DFT results

Task: estimate the r2SCAN+U result for AgCuRhO4 (Imma).
Answer: ρλ along the worst axis 53.4 ×10⁻¹⁶ Ω m² and degree of transport spin polarisation -99 %

Task: estimate the r2SCAN result for TaMo7 (Cmmm).
Answer: ρλ along the worst axis 7.79 ×10⁻¹⁶ Ω m²

Task: estimate the r2SCAN+rVV10 result for ZrSnSe4 (Pmn21).
Answer: ρλ along the worst axis 139 ×10⁻¹⁶ Ω m²

Q: What does r2SCAN give for Sr2Pt3ZnGe4 (P-4m2)?
A: The ρλ along the worst axis is 25.5 ×10⁻¹⁶ Ω m².